crystal & space group & system & expt. & functional & result \\
\hline
V3Si2O8 & Cmce & - & - & r2SCAN+rVV10 & total magnetic moment per atom 0.0 μB per atom \\
Gd6WO12 & R-3 & - & Gd6WO12 (phase not stated): formation enthalpy = -6410.3 kJ/mol (298 K) & r2SCAN+rVV10 & ΔE_f -3.6 eV atom⁻¹ \\
Nb3Te2 & I4/mmm & (001) surface & - & RPBE & adsorption energy of atomic hydrogen at the GGA-RPBE level 0.30 eV; adsorption energy of atomic chlorine at the GGA-RPBE level 0.31 eV; RPBE adsorption energy difference E_ads(H) − E_ads(Cl) -0.01 eV \\
V5Pt & C2/m & - & - & DFT-r2SCAN & ΔE_f -0.3 eV atom⁻¹ \\
LaZn2PN4 & P3121 & (10-10) surface & - & DFT-r2SCAN & ionization potential 3.5 eV \\
Sr2HgIn3 & Cm & - & - & DFT-r2SCAN & volume per atom 29 A^3/atom \\
CaCu2O4 & I4_1/a & element: Li & - & the filling of voids (r2SCAN) & incorporated Li content x (atoms/f.u.) 4 \\
Ba2CdBr6 & P2_1/c & - & - & DFT-HSE06 & computed minimum direct energy gap 4.65 eV \\
chalcopyrite copper indium diselenide & - & - & formation enthalpy = -200 kJ/mol & HSEsol & ΔE_f -0.6 eV atom⁻¹ \\
PdInSb (101) & P4_2/mmc & - & - & DFT-r2SCAN & γ_surf 0.6 J/m² \\
Sc3Ni2Al4 (010) & Cmcm & - & - & DFT-r2SCAN & work function Φ 3.5 eV \\
Ca3CdSe4 & P-43m & - & - & r2SCAN+rVV10 & volume per atom 33 A^3/atom \\